titanium niobium aluminum nitride Ti3NbAl2N2 (#156)
functional: DFT-r2SCAN
enthalpy of formation: -1.20 eV per atom

Cd3Be3S2Se4 (#156)
functional: SevenNet-0 (machine-learned potential)
enthalpy of formation: -0.61 eV per atom